First-principles data

1. low-density a-InGaZnO4 model with ρ = 5.53 g·cm⁻³, O atom (bonded to 3 In and 1 Zn; 3.68 Å from the defect) at interstitial H (charge -1; as a hydroxyl; nearest metals Ga at 2.4 Å, In at 2.6 Å, In at 2.8 Å, Ga at 2.8 Å and In at 2.8 Å): r2SCAN (remark: such values missed their lab check; a learned potential made the glass; the structure isn't a minimum in HSE06; metals trap two of the electrons, and in HSE06 such forms are almost never as stable as charge +1; includes a lasting rearrangement of the glass; the sign means little, as η is near 1) ¹⁷O C_Q 3.90 MHz, quadrupole asymmetry parameter η 0.97